A neutral Hg vacancy (site 3 of 6) in Hg6Se5Te in P3m1 (36-atom cell) was studied in PBE+D3(BJ), where its computed gap between filled and empty levels equals 0.000 eV.

A neutral Cu self-interstitial in InCuSe₂ in P4̄m2, #115 (32-atom simulation cell) was studied in DFT (LDA), where its computed gap between filled and empty levels equals 0.000 eV.

Within DFT-HSE06, a neutral S vacancy (site 2 of 2) in Mo₄S₂Se₃Te₃ in P3m1, #156 (36-atom simulation cell) is found to have a computed gap between filled and empty levels of 0.000 eV.

Within DFT-PBE, neutral antisite Ga on the Al sublattice in AlGaSb₂ in Cm, #8 (-1.5% biaxial strain in the (112̄0) plane, 32-atom supercell) is found to have a computed gap between filled and empty levels of 0.058 eV.

Within GFN1-xTB (tight binding), substitutional As on the Sn site in SnGe₇ in I4̄2m, #121 (1 out of 4) is found to have a computed gap between filled and empty levels of 0.000 eV.

Within DFT-PBE, GaAlBAs3 in P3m1 is found to have a computed gap between filled and empty levels of 0.158 eV and a computed widest gap near the Fermi level of 0.301 eV.

Within DFT (LDA), substitutional Cs on the Rb site in Zn₄RbAs₃ in P4/mmm, #123 (1 out of 4) is found to have a computed gap between filled and empty levels of 0.000 eV.

Within B3LYP, substitutional Ge on the Bi site (6-fold site) in FeBi₂LaO₆ in R3, #146 (1 out of 6) is found to have a computed gap between filled and empty levels of 1.555 eV, a net spin moment of the cell of 14 μB and a largest spin moment on one atom of 3.978 μB.

Within revPBE+D3(BJ), Sb₂SeTe₂ in Cm, #8 is found to have a computed gap between filled and empty levels of 0.053 eV.

Within DFT-PBE, a neutral Si vacancy (next to 4 Si) in GeSi₅ in Imm2, #44 (30-atom simulation cell) is found to have a computed gap between filled and empty levels of 0.000 eV.

Within HSE06@PBE, substitutional P on the O site in Ge₂N₂O in Cm, #8 (1 out of 6) is found to have a computed gap between filled and empty levels of 2.083 eV, a net spin moment of the cell of 1 μB and a largest spin moment on one atom of 0.302 μB.

Substitutional As on the O site (site 5 of 6) in NbTaO₅ in P2/m, #10 (10% As substitution) was studied in MS2, where its computed gap between filled and empty levels equals 0.000 eV.

Substitutional P on the Si site (next to 1 Si and 3 Sn) in SnGe₇Si₄ in P3m1, #156 (6.25% P substitution) was studied in DFT-r2SCAN, where its computed gap between filled and empty levels equals 0.000 eV.

Ga₂In₆PAs₇ in Pm, #6 was studied in DFT (LDA), where its computed gap between filled and empty levels equals 0.000 eV.

Within PBE+D3(BJ), a neutral Hf self-interstitial in HfAsI in P3m1, #156 (biaxially strained by -1% in the (0001) plane (ordered-cell indices), supercell of 27 atoms) is found to have a computed gap between filled and empty levels of 0.000 eV.

Neutral antisite In on the Al sublattice in AlGaInAs₃ in P3m1, #156 (24-atom simulation cell) was studied in rVV10, where its computed gap between filled and empty levels equals 0.000 eV.